First-principles data

1. MgMnB2O5 (P-1), (10-1) surface: r²SCAN surface energy 0.7 J/m²